Calculated properties

crystal; symmetry; system; functional; r_min(Mg–S), charge state q = +2 [Å]
ordered ZnSe0.25S0.75; P-43m; interstitial Mg atom, alloy with ordered site occupancies; r2SCAN meta-GGA; 2.63